DFT results

ωB97M-V/SMD//B3LYP-D4 gives Si-N bond breaking by H2O (H2SO4-assisted, aqueous, Si3N4 cluster model SiF3-NHSiH3) (3 more waters included explicitly, 1 mol dm⁻³ etchant with its components already associated, proceeds associatively) (remark: this method missed its lab check; no saddle was found, so a constrained structure stands in for it) a Gibbs energy of the fifth transition state relative to the separated reactants (Si-N breaks, 25 °C) of 14.9 kJ/mol.
r2SCAN-D4/SMD//B3LYP-D4 predicts that the cleavage of the Si–Ge bond by aqueous OH⁻ in the SiF3-Ge(GeH3)3 cluster model of SiGe (with 3 extra explicit water molecules and 1 M etchant, via an associative route) (remark: this method missed its lab check; in ωB97M-V/SMD it lies below a neighboring minimum, so is no barrier from that side) has a Gibbs energy of the fifth transition state relative to the separated reactants (H transfer, 25 °C) of -66.0 kJ/mol.